Task: estimate the HSE06@PBE result for the Li3PS2Se2(110) surface (Fmm2, no. 42) (8.7 Å slab) (remark: doubtful: the step to a band edge, which was taken from another method's bands, may not hold here).
Answer: electron affinity χ 3.2 eV

Task: estimate the LDA result for ordered Sr0.75Ca0.25Se (Pm-3m, no. 221).
Answer: CBM effective mass 0.35 m₀